Computed values

3C-SiC in F-43m, Al on Si's site next to B on C's site, 3C polytype, charge -1, spin 1/2, about C3v symmetry, nucleus: C with 4 Si at 1.88 to 1.89 Å, 6.31 Å from the atom with the most spin, mean of 3 alike by DD-PBE0 on HSE06 geometries -> carbon-13 contact hyperfine coupling 2.84 MHz, ¹³C anisotropic hyperfine parameter b (A∥ = a + 2b) 0.90 MHz, spin-up minus spin-down electron count in the atom's Voronoi cell 0.008 electrons
diamond (C), magnesium-carbon pair (Mg<sub>C</sub>–C<sub>i</sub>), charge -1, spin 1/2, about Cs symmetry, nucleus: C with 4 C at 1.49 to 1.56 Å, 2.25 Å from the atom with the most spin, mean of 2 alike by r²SCAN on HSE06 geometries (remark: in a test radical the isotropic part was over 25% off the all-electron value) -> carbon-13 contact hyperfine coupling 36.0 MHz, ¹³C anisotropic hyperfine parameter b (A∥ = a + 2b) 3.79 MHz